First-principles data

Task: estimate the MACE-MPA-0 (machine-learned potential) result for Cd2ZrSiO6 in Fm-3m.
Answer: lowest zone-center optical phonon frequency (negative if imaginary) -243.1 cm-1

Q: What does vdW-DF-C09 give for Zn2Sc2S5 in P-3m1?
A: The lowest zone-center optical phonon frequency (negative if imaginary) is 51.25 cm-1.